DFT (r2SCAN) predicts that ScMgZrZn in No. 99 has a states at the Fermi level per eV per atom of its element (Sc 3d) of 0.71, a states at the Fermi level per eV per atom of its element (Zr 4d) of 0.79 and a states at the Fermi level per eV per atom of its element (Zn 3d) of 0.008.
DFT (r2SCAN) gives MoFe3Pt4 in Pmma a states at the Fermi level per eV per atom of its element (Mo 4d) of 0.83, a states at the Fermi level per eV per atom of its element (Fe 3d) of 0.53 and a states at the Fermi level per eV per atom of its element (Pt 5d) of 0.21.
DFT (r2SCAN) gives Mg$_{16}$WAl$_{12}$ in No. 160 a states at the Fermi level per eV per atom of its element (W 5d) of 1.73 and a states at the Fermi level per eV per atom of its element (Al 3p) of 0.31.
DFT (r2SCAN) predicts that ZrCuSi in No. 62 has a states at the Fermi level per eV per atom of its element (Zr 4d) of 0.83, a states at the Fermi level per eV per atom of its element (Cu 3d) of 0.10 and a states at the Fermi level per eV per atom of its element (Si 3p) of 0.11.
r²SCAN+rVV10 gives YSnOSe$_{2}$ in No. 129 a states at the Fermi level per eV per atom of its element (Y 4d) of 0.008, a states at the Fermi level per eV per atom of its element (Sn 5s) of 0.15, a states at the Fermi level per eV per atom of its element (Sn 5p) of 0.13, a states at the Fermi level per eV per atom of its element (O 2p) of 0.009 and a states at the Fermi level per eV per atom of its element (Se 4p) of 0.13.
DFT (r2SCAN) gives CaYSn$_{2}$ in No. 26 a states at the Fermi level per eV per atom of its element (Ca 3d) of 0.53, a states at the Fermi level per eV per atom of its element (Y 4d) of 1.11, a states at the Fermi level per eV per atom of its element (Sn 5s) of 0.023 and a states at the Fermi level per eV per atom of its element (Sn 5p) of 0.36.
r²SCAN+rVV10 predicts that Ta2NbS6 in C2/m has a states at the Fermi level per eV per atom of its element (Ta 5d) of 0.66, a states at the Fermi level per eV per atom of its element (Nb 4d) of 1.06 and a states at the Fermi level per eV per atom of its element (S 3p) of 0.16.
DFT (r2SCAN) gives Ca2Rh5Ga4 in Fmmm a states at the Fermi level per eV per atom of its element (Ca 3d) of 0.18, a states at the Fermi level per eV per atom of its element (Rh 4d) of 0.65, a states at the Fermi level per eV per atom of its element (Ga 4s) of 0.052 and a states at the Fermi level per eV per atom of its element (Ga 4p) of 0.43.
DFT (r2SCAN) gives CaCu5-type ThCo$_{5}$ a states at the Fermi level per eV per atom of its element (Th 6d) of 0.41, a states at the Fermi level per eV per atom of its element (Th 5f) of 0.19 and a states at the Fermi level per eV per atom of its element (Co 3d) of 0.89.
DFT (r2SCAN) predicts that NiPtAl$_{2}$ in No. 123 has a states at the Fermi level per eV per atom of its element (Ni 3d) of 0.42, a states at the Fermi level per eV per atom of its element (Pt 5d) of 0.32 and a states at the Fermi level per eV per atom of its element (Al 3p) of 0.23.
DFT (r2SCAN) predicts that Mg$_{2}$Pd$_{8}$Sn in No. 12 has a states at the Fermi level per eV per atom of its element (Pd 4d) of 0.27, a states at the Fermi level per eV per atom of its element (Sn 5s) of 0.099 and a states at the Fermi level per eV per atom of its element (Sn 5p) of 0.41.
r²SCAN+rVV10 predicts that Y10B2Br15 in P-1 has a states at the Fermi level per eV per atom of its element (Y 4d) of 0.76, a states at the Fermi level per eV per atom of its element (B 2p) of 0.021 and a states at the Fermi level per eV per atom of its element (Br 4p) of 0.029.
DFT (r2SCAN) gives CaMg$_{2}$Zn$_{10}$ in No. 69 a states at the Fermi level per eV per atom of its element (Ca 3d) of 0.73 and a states at the Fermi level per eV per atom of its element (Zn 3d) of 0.006.
DFT (r2SCAN) gives Y$_{3}$Co$_{2}$Ga in No. 123 a states at the Fermi level per eV per atom of its element (Y 4d) of 0.41, a states at the Fermi level per eV per atom of its element (Co 3d) of 0.19, a states at the Fermi level per eV per atom of its element (Ga 4s) of 0.017 and a states at the Fermi level per eV per atom of its element (Ga 4p) of 0.40.
DFT (r2SCAN) predicts that K5CdF8 in I-4 has a states at the Fermi level per eV per atom of its element (Cd 4d) of 0.10 and a states at the Fermi level per eV per atom of its element (F 2p) of 1.31.
DFT (r2SCAN) gives TcBe$_{8}$Al$_{3}$ in No. 156 a states at the Fermi level per eV per atom of its element (Tc 4d) of 0.71 and a states at the Fermi level per eV per atom of its element (Al 3p) of 0.089.
DFT (r2SCAN) gives CuAu$_{6}$In in No. 38 a states at the Fermi level per eV per atom of its element (Cu 3d) of 0.098, a states at the Fermi level per eV per atom of its element (Au 5d) of 0.089, a states at the Fermi level per eV per atom of its element (In 5s) of 0.12 and a states at the Fermi level per eV per atom of its element (In 5p) of 0.43.
DFT (r2SCAN) predicts that Sc2PtSn in P4/mmm has a states at the Fermi level per eV per atom of its element (Sc 3d) of 0.57, a states at the Fermi level per eV per atom of its element (Pt 5d) of 0.19, a states at the Fermi level per eV per atom of its element (Sn 5s) of 0.033 and a states at the Fermi level per eV per atom of its element (Sn 5p) of 0.17.
DFT (r2SCAN) predicts that Y$_{2}$RhAgGa$_{4}$ in No. 38 has a states at the Fermi level per eV per atom of its element (Y 4d) of 0.65, a states at the Fermi level per eV per atom of its element (Rh 4d) of 0.45, a states at the Fermi level per eV per atom of its element (Ag 4d) of 0.062, a states at the Fermi level per eV per atom of its element (Ga 4s) of 0.027 and a states at the Fermi level per eV per atom of its element (Ga 4p) of 0.27.
DFT (r2SCAN) gives HoRhZn in No. 62 a states at the Fermi level per eV per atom of its element (Ho 5d) of 0.54, a states at the Fermi level per eV per atom of its element (Rh 4d) of 0.29 and a states at the Fermi level per eV per atom of its element (Zn 3d) of 0.008.
DFT (r2SCAN) predicts that Ru2Rh5Pt5 in C2/m has a states at the Fermi level per eV per atom of its element (Ru 4d) of 1.34, a states at the Fermi level per eV per atom of its element (Rh 4d) of 1.31 and a states at the Fermi level per eV per atom of its element (Pt 5d) of 0.88.
DFT (r2SCAN) predicts that HfZr2NiIr2Al3 in Amm2 has a states at the Fermi level per eV per atom of its element (Hf 5d) of 0.42, a states at the Fermi level per eV per atom of its element (Zr 4d) of 0.48, a states at the Fermi level per eV per atom of its element (Ni 3d) of 0.29, a states at the Fermi level per eV per atom of its element (Ir 5d) of 0.39 and a states at the Fermi level per eV per atom of its element (Al 3p) of 0.30.
DFT (r2SCAN) predicts that FePd$_{3}$Sb$_{8}$ in No. 148 has a states at the Fermi level per eV per atom of its element (Fe 3d) of 0.50, a states at the Fermi level per eV per atom of its element (Pd 4d) of 0.090, a states at the Fermi level per eV per atom of its element (Sb 5s) of 0.027 and a states at the Fermi level per eV per atom of its element (Sb 5p) of 0.27.
r²SCAN+rVV10 predicts that BiNiTe in No. 156 has a states at the Fermi level per eV per atom of its element (Bi 6s) of 0.020, a states at the Fermi level per eV per atom of its element (Bi 6p) of 0.34, a states at the Fermi level per eV per atom of its element (Ni 3d) of 0.28, a states at the Fermi level per eV per atom of its element (Te 5s) of 0.018 and a states at the Fermi level per eV per atom of its element (Te 5p) of 0.43.
DFT (r2SCAN) gives CaIr$_{2}$SiAs in No. 129 a states at the Fermi level per eV per atom of its element (Ca 3d) of 0.39, a states at the Fermi level per eV per atom of its element (Ir 5d) of 0.43, a states at the Fermi level per eV per atom of its element (Si 3p) of 0.28, a states at the Fermi level per eV per atom of its element (As 4s) of 0.070 and a states at the Fermi level per eV per atom of its element (As 4p) of 0.42.
DFT (r2SCAN) predicts that V$_{2}$Mo$_{5}$ in No. 12 has a states at the Fermi level per eV per atom of its element (V 3d) of 0.59 and a states at the Fermi level per eV per atom of its element (Mo 4d) of 0.37.
DFT (r2SCAN) predicts that ScMgPt$_{5}$Si$_{2}$ in No. 123 has a states at the Fermi level per eV per atom of its element (Sc 3d) of 0.86, a states at the Fermi level per eV per atom of its element (Pt 5d) of 0.35 and a states at the Fermi level per eV per atom of its element (Si 3p) of 0.35.
DFT (r2SCAN) predicts that CaC2-type yttrium dicarbide has a states at the Fermi level per eV per atom of its element (Y 4d) of 0.40 and a states at the Fermi level per eV per atom of its element (C 2p) of 0.15.
DFT (r2SCAN) predicts that Zr$_{5}$Co$_{2}$Pt in No. 140 has a states at the Fermi level per eV per atom of its element (Zr 4d) of 1.08, a states at the Fermi level per eV per atom of its element (Co 3d) of 0.79 and a states at the Fermi level per eV per atom of its element (Pt 5d) of 0.19.
DFT (r2SCAN) predicts that Ho$_{3}$Rh$_{9}$Sn$_{3}$Si$_{2}$ in No. 189 has a states at the Fermi level per eV per atom of its element (Ho 5d) of 0.13, a states at the Fermi level per eV per atom of its element (Rh 4d) of 0.17, a states at the Fermi level per eV per atom of its element (Sn 5s) of 0.042, a states at the Fermi level per eV per atom of its element (Sn 5p) of 0.12 and a states at the Fermi level per eV per atom of its element (Si 3p) of 0.091.
DFT (r2SCAN) gives LaFeAl$_{3}$ in No. 221 a states at the Fermi level per eV per atom of its element (La 5d) of 0.38, a states at the Fermi level per eV per atom of its element (La 4f) of 0.050, a states at the Fermi level per eV per atom of its element (Fe 3d) of 0.45 and a states at the Fermi level per eV per atom of its element (Al 3p) of 0.089.
DFT (r2SCAN) predicts that YPd5Ga in P4/mmm has a states at the Fermi level per eV per atom of its element (Y 4d) of 0.48, a states at the Fermi level per eV per atom of its element (Pd 4d) of 0.11, a states at the Fermi level per eV per atom of its element (Ga 4s) of 0.070 and a states at the Fermi level per eV per atom of its element (Ga 4p) of 0.37.